DFT results

Within GGA-PBE, Ti2CN [C2/m] is found to have a formation enthalpy of -1.39 eV per atom.